Simulation summary

ZnCNi3 (Pm-3m) by DFT-r2SCAN => mean density of states in a window of roughly ±0.2 eV centred on EF 0.780 states/eV per atom
Pb3 Si1 (P3m1, #156) by DFT-PBE => mean density of states in a window of roughly ±0.2 eV centred on EF 0.451 states/eV per atom
PdTa2S5Se, sheet by RPBE => mean density of states in a window of roughly ±0.2 eV centred on EF 0.147 states/eV per atom
Co4SiGe3 (Pm) by DFT (LDA) => mean density of states in a window of roughly ±0.2 eV centred on EF 0.795 states/eV per atom
cubic Laves phase LuAl2 by DFT-PBEsol => mean density of states in a window of roughly ±0.2 eV centred on EF 0.619 states/eV per atom, VRH shear modulus G 67.13 GPa, VRH Young's modulus 161.0 GPa, C11 192.1 GPa, C12 37.81 GPa, C44 61.19 GPa
Co3 Fe4 Pd1 (P4/mmm, #123) by DFT-PBEsol => mean density of states in a window of roughly ±0.2 eV centred on EF 0.677 states/eV per atom, degree of spin polarisation around EF -57.09 %, maximum local spin moment 2.817 Bohr magnetons
Co1 Ni2 Si6 (P-3m1, #164) by DFT-PBEsol => mean density of states in a window of roughly ±0.2 eV centred on EF 0.172 states/eV per atom
Co2 Ge1 Ni2 Pb1 (P3m1, #156), under 5 GPa pressure by DFT-PBE => mean density of states in a window of roughly ±0.2 eV centred on EF 0.879 states/eV per atom
Pt2 Si1 (P63/mmc, #194), under 3 GPa pressure by DFT-PBE => mean density of states in a window of roughly ±0.2 eV centred on EF 0.425 states/eV per atom
Ag1 Cu4 Rh1 (R-3m, #166) by DFT-r2SCAN (remark: doubtful) => mean density of states in a window of roughly ±0.2 eV centred on EF 0.623 states/eV per atom
Cu2 Hg1 Ni1 (P4/mmm, #123) by PW91 => mean density of states in a window of roughly ±0.2 eV centred on EF 0.330 states/eV per atom, average band velocity magnitude at EF 5.100 10⁵ m/s
Ag1 Se1 Te2 (I4/mmm, #139), -4.5% uniaxial deformation along [001] by DFT (LDA) (remark: doubtful) => mean density of states in a window of roughly ±0.2 eV centred on EF 0.462 states/eV per atom, elastic strain energy 15.78 meV per atom